Task: estimate the HSE06 result for tetragonal Pb$_{2}$SSe in I4$_{1}$/amd.
Answer: mean atomic volume 28.0 Å^3/atom

Q: What does vdW-DF-cx give for a (110)-oriented film of La$_{4}$Sc (about 8 Å thick ({100} on the underlying cubic axes))?
A: The electron work function is 2.15 eV.

Task: estimate the HSE06 result for Au$_{\mathrm{Pd}}^{×}$ in cubic YPdAuIn in F$\bar{4}$3m (32-atom cell).
Answer: density of electronic states g(E) within roughly 0.4 eV on either side of the Fermi level 0.412 states/eV per atom

Task: estimate the PBEsol result for the monoclinic LiFeAl$_{2}$O$_{6}$ (010) surface in C2/m (12.6 Å film) (remark: not the ground state).
Answer: net magnetization 0.30 μB per atom